Computed values

At the TM level, the point defect v(V)^{0} in tetragonal TiV2MoO10 (P4, tetragonal) (28-atom cell) shows a theoretical maximum bandgap in the neighbourhood of the Fermi energy of 0.989 eV and a theoretical energy of the lowest unoccupied state relative to the highest occupied state of 0.989 eV.

At the TM level, hexagonal Ti6CuGa2 (P-62m, hexagonal) shows a DOS near EF (about ±0.4 eV) of 1.121 states/eV per atom.

According to PBEsol, Br substituting for Te (6-fold site) in AgTeO3 (P21/m) (1 in 8) has a substitution energy E_sub of 5.32 eV.

At the MGGAC level, the (100) face of orthorhombic Nb5Co (Cmmm, orthorhombic) (9.1 Å film) shows a theoretical E_gap of 0.00 eV.